Compound, Space group, Case, Method, Remark, Electronic permittivity with the gap widened to HSE06's, Static permittivity with the gap widened to HSE06's
K2NaAs, "P63/mmc, #194", -, "PBEsol, with the gap widened to HSE06's", -, 7.1, 12.1
defect chalcopyrite HgGa2S4, -, -, "PBEsol, with the gap widened to HSE06's", -, 5.8, 10.9
NdInO3, Pnma, -, "PBEsol, with the gap widened to HSE06's", 4f levels left out, 4.3, 27.9
zinc-blende ZnS, F-43m, -, "PBEsol, with the gap widened to HSE06's", -, 5.2, 8.4
ordered BeSiSb1.5P0.5, "C2, #5", -, "PBEsol, with the gap widened to HSE06's", -, 11.6, 12.3
SrZn2O3, Immm, -, "PBEsol, with the gap widened to HSE06's", -, 4.0, 27.3
ScAlN2, Pmc21, -, "PBEsol, with the gap widened to HSE06's", -, 5.1, 11.8
Ag2Ga2SeS3, C2, -, "PBEsol, with the gap widened to HSE06's", -, 6.4, 9.5
bromellite (BeO), -, carriers: electrons, "PBEsol, with the gap widened to HSE06's", -, 2.9, 6.9
CdBeS2, "Pna21, #33", -, "PBEsol, with the gap widened to HSE06's", -, 5.2, 8.6
ordered CdTe0.25Se0.75, "Pmm2, #25", -, "PBEsol, with the gap widened to HSE06's", -, 6.7, 10.1
T2-MgAl2C2, -, -, "PBEsol, with the gap widened to HSE06's", -, 7.2, 20.5